Ba (110) on a Ta2Si (112) substrate by r2SCAN+rVV10 → metal–substrate work of adhesion W_a (not exceeding 2σ_metal) 0.88 J m⁻²